Computed values

MoVTi<sub>2</sub>N<sub>2</sub>(1 0 0) surface in Imm2, No. 44, 8.0 Å film | DFT (PBEsol) | γ<sub>surf</sub>: 2.1 J m⁻²
RuCePO(1 0 0) surface in P4/nmm, No. 129, 4.0 Å film | DFT (PBE) | γ<sub>surf</sub>: 1.4 J m⁻²
Cu2InAl3 in Fmm2, (110) surface, 4.4 Å film | PW91 (remark: doubtful: it includes the strain energy of another functional's geometry) | γ<sub>surf</sub>: 1.0 J m⁻²
ZB InAs(1 1 0) surface, 13.1 Å film | r2SCAN meta-GGA (remark: doubtful: it includes the strain energy of another functional's geometry) | γ<sub>surf</sub>: 0.6 J m⁻² [measured: surface energy = 0.43 J/m² (single crystal, (110) face, indentation)]
ordered Si<sub>1.5</sub>Ge<sub>0.5</sub>C(1 0 0) surface in I-4m2, No. 119, 9.8 Å film | PBE+D3(BJ) (remark: doubtful: it includes the strain energy of another functional's geometry) | γ<sub>surf</sub>: 1.4 J m⁻²
ZrTiO4 in I-4m2, (100) surface, 3.9 Å film | PBEsol+U (remark: doubtful: it includes the strain energy of another functional's geometry) | γ<sub>surf</sub>: 0.7 J m⁻²
Bi<sub>2</sub>O<sub>2</sub>Te(1 0 1) surface in I4/mmm, No. 139, 3.8 Å film | PBE+D3(BJ) | γ<sub>surf</sub>: 0.7 J m⁻²
BeNaAs(11-20) surface in P6<sub>3</sub>/mmc, No. 194, 7.6 Å film | DFT (PBE) | γ<sub>surf</sub>: 1.0 J m⁻²